At the GGA-PBEsol level, copper replacing zinc (site 2 of 2) in ordered Mg₀.₅Zn₀.₅O (P3m1) (1 in every 8 substituted) shows a lattice constant a of 3.261 Å, a lattice constant c of 10.29 Å, an average nearest-neighbor distance at the 4-coordinate dopant site of 1.988 Å and a relative change in volume per atom of -0.184 %.
According to HSE06@PBE, magnesium tin oxide (MgSn₂O₄) (Imma) has a calculated max. energy gap near EF of 1.541 eV and a calculated E_gap (HOMO-LUMO) of 1.541 eV.